Simulation summary

Task: estimate the transition-state theory with Eckart tunneling on ωB97M-V//ωB97X-D3(BJ) result for the reaction ReCl5(g) + SiH4(g) → Re(SiH3)Cl4(g) + HCl(g) (remark: not checked against measurements; strong spin-orbit coupling is left out).
Answer: log10 of the reaction probability per collision (100 °C, high-pressure limit) -16.9, log10 of the reaction probability per collision (200 °C, high-pressure limit) -14.0, log10 of the reaction probability per collision (300 °C, high-pressure limit) -12.1 and log10 of the reaction probability per collision (400 °C, high-pressure limit) -10.8

Q: What does transition-state theory with Eckart tunneling on ωB97M-V//ωB97X-D3(BJ) give for the gas-phase conversion of NbCl2F3 to NbCl3F2 via protonolysis by HCl with release of HF (remark: this method missed its lab check on rates)?
A: The log10 of the reaction probability per collision (100 °C, high-pressure limit) is -8.5, the log10 of the reaction probability per collision (200 °C, high-pressure limit) is -7.6, the log10 of the reaction probability per collision (300 °C, high-pressure limit) is -7.0 and the log10 of the reaction probability per collision (400 °C, high-pressure limit) is -6.5.

Q: What does transition-state theory with Eckart tunneling on ωB97M-V//ωB97X-D3(BJ) give for the gas-phase ligand exchange Ta((CH3)3CN)(N(CH3)2)3 + BH3 → TaH((CH3)3CN)(N(CH3)2)2 + BH2N(CH3)2 (remark: not checked against measurements; in ωB97M-V at 300 °C it's limited by collisions, so only an upper bound; overstated, as the saddle lies below the reactants)?
A: The log10 of the reaction probability per collision (100 °C, high-pressure limit) is 0.0, the log10 of the reaction probability per collision (200 °C, high-pressure limit) is 0.0, the log10 of the reaction probability per collision (300 °C, high-pressure limit) is 0.0 and the log10 of the reaction probability per collision (400 °C, high-pressure limit) is 0.0.

Task: estimate the transition-state theory with Eckart tunneling on ωB97M-V//ωB97X-D3(BJ) result for the gas-phase reaction Ru(dmpd)2 + C6H5OH → Ru(OC6H5)(dmpd) + Hdmpd (second reactant: a molecular model of a phenolic hydroxyl; surface modeled: an oxidised carbon mask, or a resist; Hdmpd: 2,4-dimethyl-1,3-pentadiene, dmpd: 2,4-dimethylpentadienyl) (remark: not checked against measurements; part of the path wasn't followed, so the barrier may be higher).
Answer: log10 of the reaction probability per collision (100 °C, high-pressure limit) -15.3, log10 of the reaction probability per collision (200 °C, high-pressure limit) -13.4, log10 of the reaction probability per collision (300 °C, high-pressure limit) -12.2 and log10 of the reaction probability per collision (400 °C, high-pressure limit) -11.4

Q: What does transition-state theory with Eckart tunneling on ωB97M-V//ωB97X-D3(BJ) give for the gas-phase oxidative addition RhCl3 + CH4 → RhH(CH3)Cl3 (remark: this method missed its lab check on rates; a ground state's spin is unsure; a lower saddle may exist; needs a change of spin, so may be far slower; may be far slower at low pressure; a path in another spin may be far faster)?
A: The log10 of the reaction probability per collision (100 °C, triplet path, high-pressure limit) is -21.2, the log10 of the reaction probability per collision (200 °C, triplet path, high-pressure limit) is -17.4, the log10 of the reaction probability per collision (300 °C, triplet path, high-pressure limit) is -14.8 and the log10 of the reaction probability per collision (400 °C, triplet path, high-pressure limit) is -13.0.

Q: What does transition-state theory with Eckart tunneling on ωB97M-V//ωB97X-D3(BJ) give for the gas-phase conversion of SiCl(CH3)3 to CH3SiCl(CH3)PH2 via protonolysis by PH3 with release of CH4 (remark: this method missed its lab check on rates)?
A: The log10 of the reaction probability per collision (100 °C, high-pressure limit) is -43.2, the log10 of the reaction probability per collision (200 °C, high-pressure limit) is -35.0, the log10 of the reaction probability per collision (300 °C, high-pressure limit) is -29.7 and the log10 of the reaction probability per collision (400 °C, high-pressure limit) is -25.9.

Task: estimate the transition-state theory with Eckart tunneling on ωB97M-V//ωB97X-D3(BJ) result for the gas-phase conversion of SiH(CH3)3 to CH3SiH(CH3)PH2 via protonolysis by PH3 with release of CH4 (remark: this method missed its lab check on rates).
Answer: log10 of the reaction probability per collision (100 °C, high-pressure limit) -43.3, log10 of the reaction probability per collision (200 °C, high-pressure limit) -35.1, log10 of the reaction probability per collision (300 °C, high-pressure limit) -29.7 and log10 of the reaction probability per collision (400 °C, high-pressure limit) -25.8

Task: estimate the transition-state theory with Eckart tunneling on ωB97M-V//ωB97X-D3(BJ) result for the gas-phase protolysis Sn(CH3O)(CH3)3 + CH3OH → Sn(CH3O)2(CH3)2 + CH4 (remark: this method missed its lab check on rates).
Answer: log10 of the reaction probability per collision (100 °C, high-pressure limit) -21.0, log10 of the reaction probability per collision (200 °C, high-pressure limit) -17.8, log10 of the reaction probability per collision (300 °C, high-pressure limit) -15.6 and log10 of the reaction probability per collision (400 °C, high-pressure limit) -14.1

Task: estimate the transition-state theory with Eckart tunneling on ωB97M-V//ωB97X-D3(BJ) result for the gas-phase abstraction Ti(CH3)Cl3 + SiH3 → Ti(CH3)Cl2 + SiH3Cl (remark: not checked against measurements; overstated, as the saddle lies below the reactants).
Answer: log10 of the reaction probability per collision (100 °C, high-pressure limit) -4.0, log10 of the reaction probability per collision (200 °C, high-pressure limit) -4.1, log10 of the reaction probability per collision (300 °C, high-pressure limit) -4.2 and log10 of the reaction probability per collision (400 °C, high-pressure limit) -4.2

Task: estimate the transition-state theory with Eckart tunneling on ωB97M-V//ωB97X-D3(BJ) (ωB97X-V for some structures) result for the gas-phase abstraction Ru(CH2CHCHCH2)(PhEt) + O → Ru(cyclo[C(CH2CH2)CHCHCHCHCH])(CH2CHCHCH2) + OH (PhEt: ethylbenzene) (remark: not checked against measurements; in ωB97M-V at 300 °C it's limited by collisions, so only an upper bound; overstated, as the saddle lies below the reactants; the pair may be trapped as a complex).
Answer: log10 of the reaction probability per collision (100 °C, high-pressure limit) 0.0, log10 of the reaction probability per collision (200 °C, high-pressure limit) 0.0, log10 of the reaction probability per collision (300 °C, high-pressure limit) 0.0 and log10 of the reaction probability per collision (400 °C, high-pressure limit) 0.0

Task: estimate the transition-state theory with Eckart tunneling on ωB97M-V//ωB97X-D3(BJ) result for the gas-phase protolysis Nb((CH3)3CN)(N(CH3)2)3 + N2H4 → Nb((CH3)3CN)(N(CH3)2)2(NH2NH) + HN(CH3)2 (remark: this method missed its lab check on rates).
Answer: log10 of the reaction probability per collision (100 °C, high-pressure limit) -7.7, log10 of the reaction probability per collision (200 °C, high-pressure limit) -7.4, log10 of the reaction probability per collision (300 °C, high-pressure limit) -7.2 and log10 of the reaction probability per collision (400 °C, high-pressure limit) -7.0

Q: What does transition-state theory with Eckart tunneling on ωB97M-V//ωB97X-D3(BJ) give for the gas-phase reaction of SiCl2(CH3)(N(CH3)2) with HCl giving SiCl3N(CH3)2 and CH4 (remark: this method missed its lab check on rates)?
A: The log10 of the reaction probability per collision (100 °C, high-pressure limit) is -31.7, the log10 of the reaction probability per collision (200 °C, high-pressure limit) is -26.0, the log10 of the reaction probability per collision (300 °C, high-pressure limit) is -22.3 and the log10 of the reaction probability per collision (400 °C, high-pressure limit) is -19.7.